Compound & System & Functional & Remark & Mean nearest-neighbor distance of Sb [Å] & Shortest nearest-neighbor distance of Sb [Å] & Longest nearest-neighbor distance of Sb [Å] & Displacement of Sb from the lattice site [Å] & Mean nearest-neighbor distance of the replaced atom in the undoped host [Å] \\
\hline
bulk AlN (P63mc) in which antimony occupies 2.78% of the nitrogen positions (impurity density 1.3×10²¹ cm⁻³) & periodic array of neutral dopants, at the undoped r2SCAN lattice, site symmetry 3m & DFT-r2SCAN & not checked against measurements & 2.352 & 2.335 & 2.404 & 0.17 & 1.891 \\